Calculated properties

[GGA-PBEsol] CoPSb (space group P2_1/c) (remark: doubtful: the gap is so narrow that the bands may be crossed or inverted): calculated E_g = 0.08 eV
[rVV10] Ga3InSe3Te (space group Cm): formation energy per atom = -0.45 eV/atom
[HSE12s] CdSn2I6 (space group C2/m), sheet, 1 layer: calculated direct band gap = 2.874 eV
[r²SCAN] hafnium titanium vanadium nitride Hf3TiVN5 (space group R3m), neutral vanadium on the Ti site, 40-atom cell, μ_i = μ_i(pure element) (remark: doubtful: the cells may be in different spin or electronic states, so their differences needn't come from the stated change): E_form = 0.45 eV
[GGA-PBEsol] ZrNbCAs (space group P-3m1): bulk modulus K = 198 GPa
[r²SCAN] Ba-Zn-In compound Ba2Zn3In2 (space group C2/m), neutral Ba vacancy (V_{Ba}), 28-atom cell, μ_i = μ_i(pure element): E_form = 2.66 eV
[r2SCAN+SOC] Ti2CGe (space group R-3m), Mo substituting for Ti, 1 in 14: electronic density of states near the Fermi level (within about 0.4 eV) = 0.527 states/eV per atom
[HISS] Mn2Ga3 (space group P4/m): electronic density of states near the Fermi level (within about 0.2 eV) = 0.329 states/eV per atom, degree of spin polarisation around E_F = -22.69 %, highest spin magnetic moment among all atomic sites = 4.057 μB
[GGA-PBEsol] potassium iron nickel chloride K2FeNiCl6 (space group C2): formation energy per atom = -1.19 eV/atom
[LDA] barium strontium oxide Ba3Sr4O7 (space group Immm), Se-on-O substitution (Se_{O}) (site 4 of 4), 1 in every 14 substituted (remark: doubtful: it includes the strain energy of another functional's geometry): substitution energy = 3.21 eV
[SevenNet-0 (machine-learned potential)] barium lead magnesium fluoride Ba3PbMg2F12 (space group Amm2): formation energy per atom = -3.49 eV/atom
[PET-MAD-S 1.6 (machine-learned potential)] YZr2N3 (space group P-3m1), (10-10) surface, 14.2 Å film: surface energy per unit area = 2.77 J/m2
[HSE06] ZrRuIn, (010) film, about 12 Å thick ({001} on the underlying tetragonal axes): work function Φ = 3.97 eV
[GGA-PBEsol] Ta2AlO6 (space group P42/mnm), (001) surface, 17.9 Å film: E_vac − E_CBM = 4.26 eV
[HSE06] Al4NP3 (space group Cm), O substituting for N, 16.7% O: calculated largest spacing between adjacent energy levels near the Fermi level = 1.394 eV, calculated HOMO-LUMO gap = 0.000 eV
[GGA-PBEsol] Ca-Y compound CaY8 (space group I4/mmm): formation energy per atom = 0.06 eV/atom